Simulation summary

SevenNet-0 (machine-learned potential) run on hexagonal TiNb₂C in P6₃/mmc, #194 finished: V/N = 15.0 Å^3/atom
r2SCAN run on Ba6Se4S in C2/m finished: V/N = 39.2 Å^3/atom